When La2BiN in #129 (structure optimized with r2SCAN) is calculated with PBEsol + Boltzmann transport with a constant mean free path (remark: the same calculation in r2SCAN missed its lab check; without dispersion, so weakly bound layers or chains may lie too far apart; it has a gap, or nearly one, in some functional, so may be no metal), the ordinary weak-field Hall coefficient at 295 K (negative if electron-like) (field along a) is 83.6 ×10⁻¹⁰ m³/C, the ordinary weak-field Hall coefficient at 295 K (negative if electron-like) (field along c) is -196 ×10⁻¹⁰ m³/C and the ordinary weak-field Hall coefficient at 295 K (negative if electron-like) (averaged over directions) is -9.48 ×10⁻¹⁰ m³/C. We ran PBEsol + Boltzmann transport with a constant mean free path on RhZn13 in #12 (r2SCAN-relaxed structure, c < b < a) (remark: the same calculation in r2SCAN missed its lab check; a component's sign depends on the scattering that is assumed) and found that its ordinary weak-field Hall coefficient at 295 K (negative if electron-like) (averaged over directions) is 1.14 ×10⁻¹⁰ m³/C.